First-principles data

| compound | system | functional | remark | core-level O 1s binding-energy shift (relative to its element's mean in the defect-free film) [eV] |
|---|---|---|---|---|
| low-density amorphous structure of InGaZnO4 at 5.53 grams per cubic centimetre | O atom (neighbours Zn at 1.95 Å (which has 5 O), Zn at 1.99 Å (4 O), Zn at 2.15 Å (4 O), In at 2.15 Å (6 O); 3.72 Å from the defect) at an O vacancy holding one H (charge -1; as H on metal; the missing O was bonded to 1 In, 1 Ga and 2 Zn; nearest metals Ga at 1.9 Å, Zn at 2.0 Å, In at 2.2 Å, Zn at 2.7 Å and Ga at 3.5 Å) | r²SCAN ΔSCF | not checked against measurements; a learned potential made the glass; it may ionize in a larger cell; metals trap two of the electrons, and in HSE06 such forms are almost never as stable as charge +1; without the cell's charged background, about 0.2 eV higher per unit of positive charge | -0.61 |